DFT results

DFT (r2SCAN) gives LaY2Sn (Cmcm) a net magnetization of 0.088 T and a Fermi-level spin polarization of 34 %.